First-principles data

Co2Ag2CuRh in C2/m
functional: DFT (PBEsol)
density: 10.30 g/cm³
mean nearest-neighbor separation: 2.517 Å
length of lattice vector a: 9.278 Å
lattice parameter b: 5.363 Å
unit cell dimension c: 7.857 Å
cell angle beta (conventional cell): 124.4 °